Computed values

Task: estimate the r²SCAN result for CaF2-type NiSi2.
Answer: electron-phonon mass enhancement parameter λ 0.276 and mean free path of electrons at 300 K 13.91 nm

Q: What does r²SCAN give for AlPd2Ga (space group #63)?
A: The electron-phonon mass enhancement parameter λ is 0.621 and the mean free path of electrons at 300 K is 7.520 nm.

Q: What does r²SCAN give for ZrNbN2 (space group #51) (on the lattice of TaNbN2)?
A: The electron-phonon mass enhancement parameter λ is 0.401 and the mean free path of electrons at 300 K is 6.383 nm.

Q: What does r²SCAN give for Pt2PdGa (space group #69)?
A: The electron-phonon mass enhancement parameter λ is 0.363 and the mean free path of electrons at 300 K is 5.981 nm.

Q: What does r²SCAN give for HfTi2PtAu2Al3 (space group #38)?
A: The electron-phonon mass enhancement parameter λ is 0.270 and the mean free path of electrons at 300 K is 4.982 nm.

Task: estimate the r²SCAN result for TiTaW4 (space group #65).
Answer: electron-phonon mass enhancement parameter λ 0.373 and mean free path of electrons at 300 K 10.68 nm

Q: What does r²SCAN give for Zr6CuSn (space group #200)?
A: The electron-phonon mass enhancement parameter λ is 0.245 and the mean free path of electrons at 300 K is 6.955 nm.

Task: estimate the PBEsol result for ScNb5 (space group #65) (remark: doubtful).
Answer: electron-phonon mass enhancement parameter λ 1.938 and mean free path of electrons at 300 K 1.058 nm

Q: What does PBEsol give for VIr3 (space group #59)?
A: The electron-phonon mass enhancement parameter λ is 0.361 and the mean free path of electrons at 300 K is 6.651 nm.

Task: estimate the r²SCAN result for TaNb6Pd (space group #200) (remark: doubtful).
Answer: electron-phonon mass enhancement parameter λ 1.968 and mean free path of electrons at 300 K 0.808 nm

Task: estimate the r²SCAN result for Sc4P3Se (space group #221).
Answer: electron-phonon mass enhancement parameter λ 0.181 and mean free path of electrons at 300 K 15.09 nm

Task: estimate the PBEsol result for ZrAu (space group #51).
Answer: electron-phonon mass enhancement parameter λ 0.659 and mean free path of electrons at 300 K 2.826 nm